{"formula": "clean α-Al2O3(0001) slab", "case": "Br atom (bonded to Ti, and to Al of the surface; Br-Ti 2.63 Å, Br-surface Al 2.41 Å) of intact adsorbed TiBr4, areal coverage of 0.73 per square nanometer", "xc": "HSE06 ΔSCF on r²SCAN+rVV10 geometries", "remark": "not checked against measurements; partly dissociated, with a bond stretched by over 18%", "Br 3d5/2 BE shift (reference: Br attached to Ti in TiBr4 vapor) [eV]": -1.11}
{"formula": "bare TiN(100)", "case": "Br atom (bonded to Ti, and to Ti of the surface; one of 4 alike) of intact adsorbed TiBr4, coverage 0.86 per nm²", "xc": "RPBE ΔSCF on r²SCAN+rVV10 geometries", "remark": "not checked against measurements", "Br 3d5/2 binding energy shift relative to Br bonded to Ti in gas-phase TiBr4 (work function of the adsorbate-free surface added) [eV]": -3.87}
{"formula": "hydroxylated MgO(111), with 13.1 bridging OH per nm²", "case": "Br atom (no bond to the surface; accepting 3 H bonds from O) of reacted HBr (split into Br (with no bond to the surface) and H (on O)), coverage 1.09 per nm²", "xc": "HSE06 ΔSCF on r²SCAN+rVV10 geometries", "remark": "not checked against measurements; other products may be lower", "Br 3d5/2 BE shift (reference: Br attached to H in HBr vapor) [eV]": -6.67}
{"formula": "p(2×2)-O/Ir(111) (0.25 ML, fcc hollow)", "case": "Br atom (in Br2Si; bonded to Si) of reacted SiBr4 (split into Br2Si (on Ir and O) and 2 × Br (on Ir)), areal coverage of 0.98 per square nanometer", "xc": "r²SCAN ΔSCF on r²SCAN+rVV10 geometries", "remark": "not checked against measurements; other products may be lower", "Br 3d5/2 binding energy shift relative to Br bonded to Si in gas-phase SiBr4 (work function of the adsorbate-free surface added) [eV]": -2.00, "Br 3d5/2 BE shift, initial-state part (adsorbate-free surface WF added, reference: Br bonded to Si in gas-phase SiBr4) [eV]": 0.06, "electronic relaxation part of the work-function-corrected bromine 3d5/2 XPS shift vs. Br attached to Si in SiBr4 vapour (Φ of the adsorbate-free surface added) [eV]": -2.06}